Simulation summary

1. orthorhombic H36 Mg15 Os6 Sb2 (space group Imm2): DFT (r2SCAN) crystal density 5.08 g/cm³, ΔE vs. competing phases 1 meV/atom, crystal binding energy relative to isolated atoms 3.18 eV per atom